First-principles data

[r2SCAN meta-GGA] Ti3CuZn2 (space group P4/mmm): heat of formation = -0.16 eV atom⁻¹
[r2SCAN+D3(BJ)] Rh2AgSn4 (space group R-3m): heat of formation = -0.31 eV atom⁻¹
[SevenNet-l3i5 (machine-learned potential)] Pd6SnTe2 (space group P-62m): heat of formation = -0.39 eV atom⁻¹
[r2SCAN meta-GGA] In2GaSb3 (space group Imm2): heat of formation = -0.23 eV atom⁻¹
[SevenNet-0 (machine-learned potential)] In2Al3P2As3 (space group Imm2): heat of formation = -0.41 eV atom⁻¹
[r2SCAN+rVV10] SrZn3 (space group C2/m): heat of formation = -0.19 eV atom⁻¹
[r2SCAN meta-GGA] Ta5Ru6Cu (space group Immm): heat of formation = -0.38 eV atom⁻¹
[r2SCAN meta-GGA] orthorhombic cesium lead bromide: heat of formation = -1.62 eV atom⁻¹
[r2SCAN+D3(BJ)] Ni5AlSe2 (space group I4/mmm): heat of formation = -0.43 eV atom⁻¹
[r2SCAN meta-GGA] CeRu2CP (space group Cmcm) (remark: doubtful: it includes the strain energy of another functional's geometry): heat of formation = -0.74 eV atom⁻¹
[DFT-LDA] GeSc2Te4 (space group R3m): heat of formation = -0.91 eV atom⁻¹
[HSE06 hybrid DFT] Nb4Co3IrPb4 (space group P-43m): heat of formation = 0.03 eV atom⁻¹
[DFT (PBEsol)] Cs2Rb2K4Pd3PtTe8 (space group P1): heat of formation = -0.78 eV atom⁻¹
[HSE06 hybrid DFT] FeCoNi3 (space group P3m1) (remark: doubtful): heat of formation = -0.04 eV atom⁻¹
[r2SCAN meta-GGA] HfZrAsP (space group P-3m1): heat of formation = -1.43 eV atom⁻¹
[r2SCAN meta-GGA] scheelite-type LuVO4 (space group I41/a): heat of formation = -3.23 eV atom⁻¹